{"formula": "ordered Mg₀.₅Zn₀.₅Sc₂O₄", "sg": "F4̄3m", "xc": "SevenNet-l3i5 (machine-learned potential)", "formation energy [eV per atom]": -3.09}
{"formula": "ordered Ga₀.₅Al₀.₅As", "sg": "P3m1", "case": "in the GaAlP₂ lattice", "xc": "HSE06@PBE", "calculated smallest direct gap [eV]": 2.072}